DFT-PBEsol gives Sc2InBiO6 (Cm, no. 8) a ⟨d⟩ from the Bi site to its 4 NNs of 2.331 angstrom.
DFT-PBEsol gives CdBi2O6 (C2/m) a ⟨d⟩ from the Bi site to its 4 NNs of 2.095 angstrom.